Calculated properties

scalar-relativistic r²SCAN gives an isolated system of one neutral nitrogen atom and one neutral gold atom (screened-to-unscreened ratio of the internuclear potential, for the lowest state found) (remark: not checked against measurements) a screening function at an interatomic distance of 1.1 Å of 0.00419, a screening function at an interatomic distance of 1.2 Å of 0.00251, a screening function at an interatomic distance of 1.3 Å of 0.00136, a screening function at an interatomic distance of 1.4 Å of 0.000582, a screening function at an interatomic distance of 1.5 Å of 7.57e-05 and a screening function at an interatomic distance of 1.6 Å of -0.000239.

scalar-relativistic r²SCAN predicts that an isolated pair of neutral He and Ga atoms (lowest electronic state found, the interaction energy over the bare nuclei's repulsion) (remark: not checked against measurements) has a screening function at an interatomic distance of 0.7 Å of 0.0409, a screening function at an interatomic distance of 0.8 Å of 0.0289, a screening function at an interatomic distance of 0.9 Å of 0.0204, a screening function at an interatomic distance of 1 Å of 0.0144, a screening function at an interatomic distance of 1.1 Å of 0.0104 and a screening function at an interatomic distance of 1.2 Å of 0.00760.